DFT results

r2SCAN+rVV10 predicts that AuRb5I4 (#139) has a convex hull distance ΔE_hull of 29 meV/atom, a cohesive energy of 2.77 eV per atom, a ρ of 3.98 g/cm^3 and a DFT+SOC formation energy of -1.366 eV per atom.